HISS gives a Ga vacancy with added 2 H near the interface of SiO2 on the polar faces of GaN (3.3 Å into the GaN from interface 1, the Ga face, (0001), of GaN against SiO2) (remark: one site in one model; a broken-symmetry spin state; not checked against measurements) a binding energy (positive if bound) relative to 2 free H atoms (charge +1 before and after) of 9.46 eV.
HSE06 predicts that a missing nitrogen atom with 2 added hydrogen atoms near the Si(001)/Si<sub>3</sub>N<sub>4</sub> interface (z = 2.1 Å into amorphous Si<sub>3</sub>N<sub>4</sub>, with z = 0 at interface 1) (remark: one site in one model; not checked against measurements) has a binding energy (positive if bound) relative to 2 free H atoms (charge 0 before and after) of 5.51 eV.